Calculated properties

SevenNet-l3i5 (machine-learned potential) run on KHfO₃ (C2/c) finished: E_f = -2.57 eV per atom
DFT-r2SCAN run on BSiPN4 (R3) finished: a-axis length = 4.579 Å, cell length c = 13.55 Å